DFT results

Crystal & Space group & Case & Functional & Remark & Result \\
\hline
β-gallia & C2/m & N$_{O}$–H$_{i}$ pair, O site, CN = 3 (Ga), d$_{avg}$ = 1.87 Å, M = 0 μB (q = +2), 1 μB (q = +1), metastable at q = +1 & HISS & one charge is never the lowest (negative U); the pair isn't bound at some charges & ΔQ in the one-dimensional configuration coordinate diagram (+2/+1) 4.31 amu^½ Å; ΔR$_{max}$ between charge states +2 and +1 0.59 Å \\
ceria (cerium(IV) oxide) & Fm$\bar{3}$m & V$_{O}$, total spin moment of 1 μB in the +1 charge state and 2 μB in the 0 charge state & r²SCAN & - & ΔQ in the one-dimensional configuration coordinate diagram (+1/0) 0.17 amu^½ Å; ΔR$_{max}$ between charge states +1 and 0 0.01 Å \\
4H-carborundum & P6$_{3}$mc & Ru$_{Si}$, at the h site of Si, total magnetic moment 0 μ_B for q = 0 and 1 μ_B for q = -1 & DD-r2SCAN & - & ΔQ in the one-dimensional configuration coordinate diagram (0/-1) 0.58 amu^½ Å; ΔR$_{max}$ between charge states 0 and -1 0.08 Å \\
O interstitial at the a-SiO$_{2}$/a-InGaZnO$_{4}$ interface, structural model 2 & - & in InGaZnO$_{4}$ (amorphous), d = 4.0 Å from interface 2, bonded neighbours 2 In + 1 Zn and 2 In + 1 Zn in charge states +1 and -2, respectively & HSE & one site in one model; a metastable level; the glass itself may hold the carrier; the defect moves or rebonds away from this site; not converged with the cell's size; its depth differs with its charge; this method missed its lab check; includes rebonding & ΔQ = (Σ m$_{i}$ ΔR_i²)^½ between charge states 0 and -1 21.8 amu^½ Å \\
bixbyite indium sesquioxide & - & Ti$_{In}$–V$_{In}$ pair, 6-fold O-coordinated In site (mean distance 2.18 Å) and 6-fold O-coordinated In site (mean distance 2.19 Å), total magnetic moment 1 μB for q = -1 and 0 μB for q = -2, metastable configuration for q = -1 & HISS & one charge is never the lowest (negative U) & ΔQ in the one-dimensional configuration coordinate diagram (-1/-2) 3.08 amu^½ Å; ΔR$_{max}$ between charge states -1 and -2 0.17 Å \\
indium gallium zinc oxide & P2/m & Hf$_{In}$–F$_{i}$ pair, cation-ordered model, 6-fold O-coordinated In site, mean neighbour distance 2.19 Å, spin moment 0 μB at charge +2 and 1 μB at charge +1 & HSE & the same atoms are lower as another defect & ΔQ in the one-dimensional configuration coordinate diagram (+2/+1) 4.48 amu^½ Å; ΔR$_{max}$ between charge states +2 and +1 0.45 Å \\
h-boron nitride & P6$_{3}$/mmc & N$_{B}$, total spin moment of 0 μB in the 0 charge state and 1 μB in the -1 charge state & HISS & the same atoms are lower as another defect & ΔQ in the one-dimensional configuration coordinate diagram (0/-1) 3.45 amu^½ Å; ΔR$_{max}$ between charge states 0 and -1 0.65 Å \\
m-hafnium dioxide & - & Si$_{Hf}$–H$_{i}$ pair, total spin moment of 0 μB in the +1 charge state and 1 μB in the 0 charge state & HISS & one charge is never the lowest (negative U) & ΔQ in the one-dimensional configuration coordinate diagram (+1/0) 5.42 amu^½ Å; ΔR$_{max}$ between charge states +1 and 0 0.61 Å \\
germanium & - & C$_{Ge}$–C$_{Ge}$ pair, total spin moment of 0 μB in the 0 charge state and 1 μB in the -1 charge state & HISS & the pair isn't bound at some charges & ΔQ in the one-dimensional configuration coordinate diagram (0/-1) 9.50 amu^½ Å; ΔR$_{max}$ between charge states 0 and -1 1.02 Å \\
α-Al2O3 & R-3c & As on Al's site, net spin 1 μB at charge +1 and 0 μB at charge 0 & HSE & one charge is never the lowest (negative U) & ΔQ in the one-dimensional configuration coordinate diagram (+1/0) 1.46 amu^½ Å; ΔR$_{max}$ between charge states +1 and 0 0.14 Å \\
rutile (titania) & - & Rh$_{Ti}$, net spin moment of 2 μB for the +1 charge state and 1 μB for the 0, metastable (not ground-state) structure at +1 and 0 & DD-r2SCAN & depends on the cell's size & ΔQ in the one-dimensional configuration coordinate diagram (+1/0) 1.72 amu^½ Å; ΔR$_{max}$ between charge states +1 and 0 0.10 Å \\
alpha-quartz SiO2 & P3221 & S on O's site next to interstitial H, net spin 0 μB at charge +1 and 1 μB at charge 0, in a metastable form at charge 0 & DD-r2SCAN & one charge is never the lowest (negative U) & ΔQ in the one-dimensional configuration coordinate diagram (+1/0) 2.47 amu^½ Å; ΔR$_{max}$ between charge states +1 and 0 1.42 Å \\
A-type lanthanum(III) oxide & - & Co$_{La}$, total spin moment of 6 μB in the +2 charge state and 5 μB in the +1 charge state & r²SCAN & the same atoms are lower as another defect; the spin is unsure; one charge would lose its carrier to a band & ΔQ in the one-dimensional configuration coordinate diagram (+2/+1) 3.16 amu^½ Å; ΔR$_{max}$ between charge states +2 and +1 0.18 Å \\
gallium(III) nitride & - & Li$_{Ga}$–Sc$_{Ga}$ pair, total spin moment of 2 μB in the 0 charge state and 1 μB in the -1 charge state & DD-r2SCAN & the spin is unsure & ΔQ in the one-dimensional configuration coordinate diagram (0/-1) 1.79 amu^½ Å; ΔR$_{max}$ between charge states 0 and -1 0.17 Å \\
C & Fd-3m & Rh on C's site, net spin 1 μB at charge 0 and 0 μB at charge -1 & HISS & the spin is unsure & ΔQ in the one-dimensional configuration coordinate diagram (0/-1) 2.31 amu^½ Å; ΔR$_{max}$ between charge states 0 and -1 0.20 Å \\
interstitial O near the interfaces of the Si(110)/SiO$_{2}$/HfO$_{2}$ stack & - & 1.6 Å into the amorphous HfO2 from interface 3, the second interface of SiO2 with HfO2, bonded to 2 Hf + 1 O at charge 0, bonded to 3 Hf at charge -2 & HSE & one site in one model; one charge is only metastable; the defect moves or rebonds away from this site; its depth differs with its charge; this method missed its lab check; includes rebonding & ΔQ = (Σ m$_{i}$ ΔR_i²)^½ between charge states -1 and -2 13.1 amu^½ Å \\
aluminium nitride & - & P$_{Al}$, total spin moment of 0 μB in the +2 charge state and 1 μB in the +1 charge state & DD-r2SCAN & one charge is never the lowest (negative U) & ΔQ in the one-dimensional configuration coordinate diagram (+2/+1) 1.94 amu^½ Å; ΔR$_{max}$ between charge states +2 and +1 0.25 Å \\
zinc-blende GaAs & F-43m & Cl on As's site, net spin 1 μB at charge +1 and 0 μB at charge 0 & DD-r2SCAN & one charge is never the lowest (negative U) & ΔQ in the one-dimensional configuration coordinate diagram (+1/0) 13.49 amu^½ Å; ΔR$_{max}$ between charge states +1 and 0 0.92 Å \\
bixbyite scandium(III) oxide & - & N$_{O}$, total spin moment of 0 μB in the +1 charge state and 1 μB in the 0 charge state & DD-r2SCAN & - & ΔQ in the one-dimensional configuration coordinate diagram (+1/0) 4.28 amu^½ Å; ΔR$_{max}$ between charge states +1 and 0 0.72 Å \\
zinc(II) oxide & - & Ag$_{Zn}$–V$_{Zn}$ pair, total spin moment of 2 μB in the +1 charge state and 1 μB in the 0 charge state & HSE & the spin is unsure & ΔQ in the one-dimensional configuration coordinate diagram (+1/0) 3.15 amu^½ Å; ΔR$_{max}$ between charge states +1 and 0 0.20 Å \\
zinc-blende InP & F-43m & As on In's site, net spin 1 μB at charge +1 and 0 μB at charge 0 & DD-r2SCAN & - & ΔQ in the one-dimensional configuration coordinate diagram (+1/0) 1.67 amu^½ Å; ΔR$_{max}$ between charge states +1 and 0 0.08 Å \\
gallium substituting for hafnium near the interface of amorphous HfO$_{2}$ on amorphous InGaZn$_{4}$O$_{7}$ & - & site in the amorphous HfO$_{2}$ film, 0.4 Å off interface 2, CN = 7 (O) & HSE & one site in one model; a metastable level; involves a charge at which the stack's own anions bond to each other; this method missed its lab check; includes rebonding & ΔQ = (Σ m$_{i}$ ΔR_i²)^½ between charge states +1 and 0 13.4 amu^½ Å \\
zinc-blende GaP & F-43m & Pd on Ga's site, net spin 3 μB at charge 0 and 2 μB at charge -1 & HISS & the spin is unsure & ΔQ in the one-dimensional configuration coordinate diagram (0/-1) 2.53 amu^½ Å; ΔR$_{max}$ between charge states 0 and -1 0.13 Å \\
β-trisilicon tetranitride & - & C$_{Si}$–C$_{Si}$ pair, spin-polarized, total moment 1 μB at charge state -1 and 0 μB at charge state -2, not the lowest-energy structure but a metastable one at charge state -1 & HSE & one charge is never the lowest (negative U) & ΔQ in the one-dimensional configuration coordinate diagram (-1/-2) 1.00 amu^½ Å; ΔR$_{max}$ between charge states -1 and -2 0.10 Å \\